First-principles data

When an ordered monolayer of the phosphonic acid C4H11O3P (R-PO(OH)2 → RPO3* + H2, R = butyl) on unmodified copper (111) (coverage 5.21 molecules nm⁻², 2 per surface cell) is calculated with optB88-vdW on rev-vdW-DF2 geometries (remark: this kind of calculation missed its lab check; such changes were mostly too negative; noisy by about 0.05 eV; includes a rearrangement of the surface; without spin, though the layer may be magnetic), the work function change upon coating is -0.50 eV.
When an ordered monolayer of the carboxylic acid C19H38O2 (R-COOH → RCOO* + ½ H2, R = octadecyl) on unmodified molybdenum (110) (coverage 3.58 molecules nm⁻², 1 per surface cell) is calculated with rev-vdW-DF2 (remark: this kind of calculation missed its lab check; such changes were mostly too negative; a carboxylate has bent over, and binds through its carbon too), the work function change upon coating is -0.88 eV.